First-principles data

the gas-phase ligand exchange MoO2(acac)2 + SiH3N(CH3)2 → MoO2(N(CH3)2)(acac) + SiH3OC(CH3)(CHC(CH3)(O)) (acac: acetylacetonate) was studied in ωB97M-V//ωB97X-D3(BJ) (remark: not checked against measurements), where its reaction enthalpy at 298 K equals 54.5 kJ/mol, its Gibbs energy of reaction at 100 °C and 1 bar equals 49.6 kJ/mol, its Gibbs energy of reaction at 200 °C and 1 bar equals 48.5 kJ/mol, its Gibbs energy of reaction at 300 °C and 1 bar equals 47.5 kJ/mol and its Gibbs energy of reaction at 400 °C and 1 bar equals 46.5 kJ/mol.
the vapor-phase ligand metathesis of Sn(CH3)4 with BH3 giving SnH(CH3)3 and BH2CH3 was studied in PW6B95-D3(BJ)//ωB97X-D3(BJ) (remark: not checked against measurements), where its reaction enthalpy at 298 K equals -33.5 kJ/mol.
Within ωB97M-V//ωB97X-D3(BJ), the gas-phase ligand-exchange reaction IrCl3 + SiH3N(CH3)2 → Ir(N(CH3)2)Cl2 + SiH3Cl (remark: not checked against measurements; strong spin-orbit coupling is left out) is found to have a reaction enthalpy at 298 K of -104.2 kJ/mol, a Gibbs energy of reaction at 100 °C and 1 bar of -92.9 kJ/mol, a Gibbs energy of reaction at 200 °C and 1 bar of -89.7 kJ/mol, a Gibbs energy of reaction at 300 °C and 1 bar of -86.4 kJ/mol and a Gibbs energy of reaction at 400 °C and 1 bar of -83.1 kJ/mol.
the gas-phase protolysis Ni(CH2CHCH2)Cp + PH3 → Ni(PH2)Cp + CH3CHCH2 was studied in r2SCAN-D4//ωB97X-D3(BJ) (remark: the same calculation in ωB97M-V missed its lab check on transition metals' reaction enthalpies), where its reaction enthalpy at 298 K equals 67.4 kJ/mol.
the homogeneous gas-phase reaction in which Si(CH3)3(N(CH3)2) exchanges a ligand with GeH4 to yield SiH(CH3)2(N(CH3)2) and GeH3CH3 was studied in PW6B95-D3(BJ)//ωB97X-D3(BJ) (remark: not checked against measurements), where its reaction enthalpy at 298 K equals 18.2 kJ/mol.
Within ωB97M-V//ωB97X-D3(BJ), the gas-phase protolysis Cu(P(CH3)3)(acac) + N2H4 → Cu(P(CH3)3)(NH2NH) + Hacac (Hacac: acetylacetone (enol), acac: acetylacetonate) (remark: this method missed its lab check on transition metals' reaction enthalpies) is found to have a reaction enthalpy at 298 K of 116.6 kJ/mol, a Gibbs energy of reaction at 100 °C and 1 bar of 106.4 kJ/mol, a Gibbs energy of reaction at 200 °C and 1 bar of 103.6 kJ/mol, a Gibbs energy of reaction at 300 °C and 1 bar of 100.9 kJ/mol and a Gibbs energy of reaction at 400 °C and 1 bar of 98.1 kJ/mol.
Within rev-vdW-DF2//PBE0-D3(BJ), the gas-phase reaction CH3C(CH3)NCHCH2 → CH3C(CH2)NCHCH2 + H (remark: not checked against measurements) is found to have a reaction enthalpy at 298 K of 346.2 kJ/mol.
the vapor-phase ligand metathesis of InF3 with SnCl4 giving InClF2 and SnCl3F was studied in ωB97M-V//ωB97X-D3(BJ) (remark: not checked against measurements), where its reaction enthalpy at 298 K equals -30.2 kJ/mol, its Gibbs energy of reaction at 100 °C and 1 bar equals -37.9 kJ/mol, its Gibbs energy of reaction at 200 °C and 1 bar equals -40.0 kJ/mol, its Gibbs energy of reaction at 300 °C and 1 bar equals -42.1 kJ/mol and its Gibbs energy of reaction at 400 °C and 1 bar equals -44.3 kJ/mol.